Calculated properties

crystal	symmetry	system	method	remark	result
Ir substituting for Ta in amorphous Ta4N5	-	site average	r²SCAN	not checked against measurements; a learned potential made the glass; some hops differ from the host atom's; sites were chosen for an easy hop of the host's atom	vacancy binding energy, Eb, with a neighbouring Ta vacancy (positive if attractive) -0.88 eV; difference in vacancy-mediated diffusion activation energy from Ta self-diffusion, taken as barrier difference less vacancy binding energy 0.82 eV
RP-type layered perovskite Sr4Ti3O10	-	(001) layer biaxially strained by +0.5%, I4/mmm space group	HSE06 on r2SCAN+rVV10 geometries	not checked against measurements	theoretical energy band gap 3.39 eV
wurtzite GaN	-	point defect Mo(Ga), total spin moment of 1 μB in the +2 charge state and 2 μB in the +1 charge state	DD-r2SCAN + one-dimensional multiphonon theory with HSE06 coupling	from an extrapolated curve; other routes probably dominate; such values missed their lab check badly, and real capture can be far faster	σp(T = 300 K) for direct multiphonon capture of a hole at a defect of charge +1 1.4e-22 cm²
the aqueous cleavage of the Si-Si bond of Si(SiH3)2(OH)-SiH3 (a cluster model of silicon) by HF2⁻ with NH4⁺	-	3 further explicit waters, etchant at 1 mol/L, its parts already together, an alternative to the lowest path found, associative path	LC-ωPBE-D3(BJ)/SMD//B3LYP-D4	this method missed its lab check; rough, as a constrained structure stands in for a saddle	maximum Gibbs energy rise from the reactants or any minimum to a later transition state at 25 °C 99.5 kJ/mol
BaGa4	I4/mmm	r2SCAN structure	LAK	-	mean Fermi velocity vF 9.19 ×10⁵ m/s
amorphous phosphosilicate with a 1:8 phosphorus-to-silicon atom ratio (represented by Si32P4O74)	-	reaction Si-O + NH3 → Si-NH2 + H-O of one molecule with one Si-O bond, site selected as typical, Si–O distance 1.61 Å, first shell of 4 O for the attacked Si and 2 Si for the leaving O, Si–O–Si = 156°	r2SCAN+rVV10	the glass is a bond-switching model; the attacked bond doesn't fully break; a higher saddle may lie on the way	theoretical gamma-point energy gap of the simulation cell at the TS geometry 5.22 eV
isolated Cr⁰–Os⁰ atom pair	-	lowest electronic state found, unrestricted calculation	scalar-relativistic MP2	unlike r2SCAN's	number of excess majority-spin electrons at a distance of 0.45 Å 4; number of excess majority-spin electrons at a distance of 1.8 Å 0.00
gaseous BMeCl2⁻	-	doublet, anion of: dichloro(methyl)borane	ωB97X-D3(BJ)	the ion is at best metastable	R_B–C 1.596 Å; r(B-Cl) (center to ligand) 1.876 Å; C–B–Cl valence angle 113 °; angle between two B–Cl bonds 111 °